First-principles data

MgSc2MnO6 (space group R-3), substitutional Na impurity at the Mg site (NaMg), 1 in 4 by DFT (PBEsol) → net spin moment of the cell 11 μB, largest spin moment on one atom 2.446 μB
WMo2Ge3Si3 (space group Cm), Nb substituting for Mo (next to 6 Ge and 4 Si), 1 in 6 by DFT (PBEsol) → density of states within about 0.4 eV of the Fermi level 0.231 states/eV per atom
AgCuHgGeS4 (space group I-4), substitutional Pt impurity at the Cu site (PtCu), 1 in 4 by BLYP (remark: doubtful: it includes the strain energy of another functional's geometry) → substitution energy 1.44 eV
Mn2Ga2Ge (space group P-3m1), (10-10) slab, 7.1 Å film by DFT (r2SCAN) → computed band gap 0.00 eV
Rh7Pt (space group Fm-3m), substitutional Ni impurity at the Pt site (NiPt), 1 in 4 by DFT (r2SCAN) → density of states within about 0.4 eV of the Fermi level 1.385 states/eV per atom
LaRuZn (space group P-62m), (10-10) surface, 18.0 Å film by r2SCAN+rVV10+SOC → density of states within about 0.2 eV of the Fermi level 0.478 states/eV per atom
Ca2Ir3AuGe4 (space group P-4m2) by DFT (r2SCAN) → lattice constant a 4.240 Å, lattice constant c 10.29 Å
PtPdAgB (space group R3m) by DFT (r2SCAN) → volume 14.3 Å³/atom
HfV6Ge6 (space group P6/mmm), (10-11) slab, 11.7 Å film by DFT (r2SCAN) → surface energy 1.99 J/m2
Mg3Au2Ag2 (space group C2/m), In substituting for Mg (next to 2 Ag, 6 Au and 6 Mg), 1 in 12 by HISS → density of states within about 0.4 eV of the Fermi level 0.230 states/eV per atom
ZnCdGaNO2 (space group P2_1) by SevenNet-l3i5 (machine-learned potential) → transverse speed of sound in a polycrystal 2.717 km/s, elastic Debye temperature 381.7 K
V2Mo, (110) film, about 11 Å thick, with Si for the outermost V by hybrid DFT (HSE06) → density of states within about 0.2 eV of the Fermi level 0.444 states/eV per atom
LuPb2 (space group I4/mmm) by r2SCAN+rVV10+SOC → computed band gap 0.00 eV
Mn4Co8Pb3Sb (space group Pm-3m) by DFT (PBEsol) → density of states within about 0.4 eV of the Fermi level 0.465 states/eV per atom, spin polarisation near the Fermi level 29.26 %, largest spin moment on one atom 3.386 μB, energy of mixing from MnCo2Pb and MnCo2Sb in the Fm-3m structure -12.42 meV/atom
Cr3C2 (space group R-3c), W substituting for Cr, 1 in 24 by DFT (r2SCAN) → lattice constant a 4.886 Å, lattice constant c 13.66 Å, mean distance from the doped site to its 4 nearest neighbours 2.089 Å, change in volume per atom 1.222 %
La4SbAs2Te (space group P2/m), Br substituting for Te, 1 in 4 by optB88-vdW (remark: doubtful: it includes the strain energy of another functional's geometry) → substitution energy -0.30 eV
La3FeGa3Ge2 (space group P-62m), (10-10) slab, 18.5 Å film by hybrid DFT (HSE06) → work function 2.89 eV
Ba2LiOsO6 (space group Fm-3m), substitutional S impurity at the O site (SO), 16.7% S by DFT (r2SCAN) → density of states within about 0.4 eV of the Fermi level 0.548 states/eV per atom
K2PbZrSe4 (space group P2/m), neutral Se self-interstitial (Se_i), 32-atom cell by hybrid DFT (HSE06) → computed widest gap near the Fermi level 1.342 eV, computed gap between filled and empty levels 1.342 eV
YRu2Zn2C (space group P4/mmm) by DFT (PBEsol) → density of states within about 0.4 eV of the Fermi level 0.474 states/eV per atom
WMoC (space group P-3m1), (10-10) slab, 10.5 Å film by MACE-MPA-0 (machine-learned potential) → surface energy 3.12 J/m2
Nb10Ga6C (space group P-31m), Sn substituting for Ga, 1 in 12 by DFT (r2SCAN) → density of states within about 0.4 eV of the Fermi level 0.487 states/eV per atom
Ti4TaRu5 (space group P4/mmm), (110) slab, 8.7 Å film by r2SCAN+SOC → density of states within about 0.2 eV of the Fermi level 0.666 states/eV per atom
VRu3Si2 (space group P4/mmm) by PBEsol+DMFT → largest lasting moment of a d shell in the paramagnet 0.483 μB, largest instantaneous moment of a d shell 1.887 μB